First-principles data

With HSE06, we obtain for a Si dangling bond with three C neighbors and an added H atom near the 4H-SiC(1-100)/SiO2 interface (site 0.4 Å into 4H-SiC from slab interface 2) (remark: one site in one model; the defect moves or rebonds away from this site; this method missed its lab check) a C-13 Fermi-contact coupling constant of the atom with the highest spin density, charge state +1 of 103.8 MHz.